[r2SCAN+rVV10] FrAlPo2 (space group C2/c): electron DOS effective mass = 0.58 m_e, 300 K effective density of conduction-band states NC = 1.1e+19 cm⁻³, energy distance from the lowest conduction band to the next = 0.47 eV, effective hole mass = 0.84 m_e, effective hole mass for density of states calculations = 1.3 m_e, NV (300 K) = 3.7e+19 cm⁻³
[r2SCAN+rVV10] C24H16N8O12 (space group P-1): electron DOS effective mass = 6.7 m_e, 300 K effective density of conduction-band states NC = 4.3e+20 cm⁻³, energy distance from the lowest conduction band to the next = 0.03 eV, effective hole mass for density of states calculations = 18 m_e, NV (300 K) = 1.9e+21 cm⁻³, energy separation between the two highest valence bands = 0.63 eV
[r²SCAN] La6Sb4O12Se3 (space group Fd-3m): electron DOS effective mass = 1.1 m_e, 300 K effective density of conduction-band states NC = 3.1e+19 cm⁻³, energy distance from the lowest conduction band to the next = 0.00 eV, effective hole mass = 0.37 m_e, effective hole mass for density of states calculations = 0.34 m_e, NV (300 K) = 5e+18 cm⁻³
[r2SCAN+rVV10] K₃CeU₂Te₆ (space group C2/m): electron DOS effective mass = 5.4 m_e, 300 K effective density of conduction-band states NC = 3.1e+20 cm⁻³, separation between the lowest conduction band and the next one of the same spin = 0.00 eV, effective hole mass = 4.0 m_e, effective hole mass for density of states calculations = 4.6 m_e, NV (300 K) = 2.4e+20 cm⁻³
[r2SCAN+rVV10] C₁₂H₁₂Br₂N₂Zn (space group P1̄): electron DOS effective mass = 5.1 m_e, 300 K effective density of conduction-band states NC = 2.9e+20 cm⁻³, energy distance from the lowest conduction band to the next = 0.01 eV, effective hole mass = 22 m_e, effective hole mass for density of states calculations = 14 m_e, NV (300 K) = 1.4e+21 cm⁻³
[r2SCAN+rVV10] Cs2RbAu3Bi2 (space group R-3m): electron DOS effective mass = 0.50 m_e, 300 K effective density of conduction-band states NC = 8.8e+18 cm⁻³, energy distance from the lowest conduction band to the next = 0.42 eV, effective hole mass = 0.60 m_e, effective hole mass for density of states calculations = 2.5 m_e, NV (300 K) = 1e+20 cm⁻³
[r²SCAN] Sc₃TaO₇ (space group Cmcm): electron DOS effective mass = 1.4 m_e, 300 K effective density of conduction-band states NC = 4e+19 cm⁻³, energy distance from the lowest conduction band to the next = 0.36 eV, effective hole mass = 1.8 m_e, effective hole mass for density of states calculations = 1.9 m_e, NV (300 K) = 6.5e+19 cm⁻³
[r2SCAN+rVV10] CsCdPuSe3 (space group Cmcm): electron DOS effective mass = 4.3 m_e, 300 K effective density of conduction-band states NC = 2.3e+20 cm⁻³, separation between the lowest conduction band and the next one of the same spin = 0.07 eV, energy offset to the CBM of the other spin channel = 0.97 eV, effective hole mass = 2.3 m_e, effective hole mass for density of states calculations = 1.7 m_e
[r2SCAN+rVV10] Na₄La₃BiS₈ (space group R3̄m): electron DOS effective mass = 1.1 m_e, 300 K effective density of conduction-band states NC = 2.9e+19 cm⁻³, energy distance from the lowest conduction band to the next = 0.00 eV, effective hole mass = 1.0 m_e, effective hole mass for density of states calculations = 3.1 m_e, NV (300 K) = 1.4e+20 cm⁻³
[r2SCAN+rVV10] KPbSb (space group P6₃mc): electron DOS effective mass = 0.96 m_e, 300 K effective density of conduction-band states NC = 2.4e+19 cm⁻³, energy distance from the lowest conduction band to the next = 0.13 eV, effective hole mass = 0.35 m_e, effective hole mass for density of states calculations = 1.2 m_e, NV (300 K) = 3.1e+19 cm⁻³
[r2SCAN+U] Bi₂CoTiO₆ (space group Pm): electron DOS effective mass = 0.40 m_e, 300 K effective density of conduction-band states NC = 6.3e+18 cm⁻³, separation between the lowest conduction band and the next one of the same spin = 0.93 eV, effective hole mass = 5.5 m_e, effective hole mass for density of states calculations = 6.8 m_e, NV (300 K) = 4.5e+20 cm⁻³
[r²SCAN] Li₄Sn₃O₈ (space group R3̄m): electron DOS effective mass = 0.39 m_e, 300 K effective density of conduction-band states NC = 6.1e+18 cm⁻³, energy distance from the lowest conduction band to the next = 2.59 eV, effective hole mass = 5.3 m_e, effective hole mass for density of states calculations = 22 m_e, NV (300 K) = 2.6e+21 cm⁻³
[r²SCAN] Ba₂LaBiO₆ (space group R3̄): electron DOS effective mass = 1.1 m_e, 300 K effective density of conduction-band states NC = 3.1e+19 cm⁻³, energy distance from the lowest conduction band to the next = 3.25 eV, effective hole mass = 3.7 m_e, effective hole mass for density of states calculations = 15 m_e, NV (300 K) = 1.5e+21 cm⁻³
[r2SCAN+rVV10] Mg(ClO₂)₂·6H₂O (space group P4₂/nmc): electron DOS effective mass = 2.3 m_e, 300 K effective density of conduction-band states NC = 8.7e+19 cm⁻³, energy distance from the lowest conduction band to the next = 0.00 eV, effective hole mass = 36 m_e, effective hole mass for density of states calculations = 30 m_e, NV (300 K) = 4e+21 cm⁻³
[r2SCAN+rVV10] C26H32N2O13 (space group C2): electron DOS effective mass = 3.7 m_e, 300 K effective density of conduction-band states NC = 1.8e+20 cm⁻³, energy distance from the lowest conduction band to the next = 0.02 eV, effective hole mass = 15 m_e, effective hole mass for density of states calculations = 11 m_e, NV (300 K) = 9.2e+20 cm⁻³
[r²SCAN] LaThTaN4 (space group I4mm): electron DOS effective mass = 0.91 m_e, 300 K effective density of conduction-band states NC = 2.2e+19 cm⁻³, energy distance from the lowest conduction band to the next = 0.42 eV, effective hole mass = 0.79 m_e, effective hole mass for density of states calculations = 2.7 m_e, NV (300 K) = 1.1e+20 cm⁻³
[r2SCAN+U+rVV10] Tl₂VBr₂Cl₄ (space group C2/m): electron DOS effective mass = 5.3 m_e, 300 K effective density of conduction-band states NC = 3.1e+20 cm⁻³, separation between the lowest conduction band and the next one of the same spin = 0.00 eV, effective hole mass = 1.0 m_e, effective hole mass for density of states calculations = 1.2 m_e, NV (300 K) = 3.2e+19 cm⁻³
[r2SCAN+U] Na₂ZnNiF₆ (space group P2₁/c): electron DOS effective mass = 4.1 m_e, 300 K effective density of conduction-band states NC = 2.1e+20 cm⁻³, separation between the lowest conduction band and the next one of the same spin = 0.05 eV, effective hole mass = 1.7 m_e, effective hole mass for density of states calculations = 3.3 m_e, NV (300 K) = 1.5e+20 cm⁻³
[r²SCAN] Be₃P₂ (space group P4₂/nmc): electron DOS effective mass = 0.34 m_e, 300 K effective density of conduction-band states NC = 5.1e+18 cm⁻³, energy distance from the lowest conduction band to the next = 0.06 eV, effective hole mass = 0.38 m_e, effective hole mass for density of states calculations = 1.1 m_e, NV (300 K) = 3.1e+19 cm⁻³
[r²SCAN] Cs₂NaIF₆ (space group P1̄): electron DOS effective mass = 5.1 m_e, 300 K effective density of conduction-band states NC = 2.9e+20 cm⁻³, energy distance from the lowest conduction band to the next = 0.14 eV, effective hole mass = 6.9 m_e, effective hole mass for density of states calculations = 13 m_e, NV (300 K) = 1.2e+21 cm⁻³
[r2SCAN+rVV10] C₄H₁₂Cl₄S₂Zr (space group Cc): electron DOS effective mass = 13 m_e, 300 K effective density of conduction-band states NC = 1.2e+21 cm⁻³, energy distance from the lowest conduction band to the next = 0.00 eV, effective hole mass = 8.6 m_e, effective hole mass for density of states calculations = 10 m_e, NV (300 K) = 8.4e+20 cm⁻³
[r²SCAN] KAuH2F8 (space group C2/m): electron DOS effective mass = 8.7 m_e, 300 K effective density of conduction-band states NC = 6.5e+20 cm⁻³, energy distance from the lowest conduction band to the next = 0.06 eV, effective hole mass = 4.3 m_e, effective hole mass for density of states calculations = 6.2 m_e, NV (300 K) = 3.8e+20 cm⁻³
[r²SCAN] Bi2MgMnS4Br2 (space group C2/m): electron DOS effective mass = 0.81 m_e, 300 K effective density of conduction-band states NC = 1.8e+19 cm⁻³, separation between the lowest conduction band and the next one of the same spin = 0.36 eV, effective hole mass = 1.0 m_e, effective hole mass for density of states calculations = 2.8 m_e, NV (300 K) = 1.2e+20 cm⁻³
[r²SCAN] AgCuIn₂Sn₂S₈ (space group Imm2): electron DOS effective mass = 0.19 m_e, 300 K effective density of conduction-band states NC = 2.2e+18 cm⁻³, energy distance from the lowest conduction band to the next = 0.10 eV, effective hole mass = 1.4 m_e, effective hole mass for density of states calculations = 6.6 m_e, NV (300 K) = 4.2e+20 cm⁻³